Computed values

adsorbed SiHCl2 on tetragonal MoSi2(112) (Si termination, 8.1 Cl/nm² preadsorbed), A = 1.24 nm² by rev-vdW-DF2 (remark: the surface itself rearranges; the layer rearranges into a lower form than its reference; the layer has a lower arrangement that the search missed; may include a further rebuilding of the surface) → shortest Si_ads–Si_surf distance 2.42 Å, d_max(Cl-Si) within the adsorbate 2.07 Å, d_Si–H of the adsorbed species 1.48 Å